At the PBEsol on rescaled r²SCAN geometries level, a free-standing [111] NW (diameter 0.56 nm) of RuSi in Pm-3m (10 atoms per unit cell, composition Ru5Si5, T = 300 K, transport along the wire axis) (remark: not checked against measurements; very sensitive to the Fermi level) shows a ballistic conductance G with a rigid -0.2 eV shift of the Fermi level of 1.19 G₀, a ballistic conductance G with a rigid -0.1 eV shift of the Fermi level of 1.29 G₀, a ballistic conductance G with a rigid +0.1 eV shift of the Fermi level of 2.78 G₀ and a ballistic conductance G with a rigid +0.2 eV shift of the Fermi level of 3.00 G₀.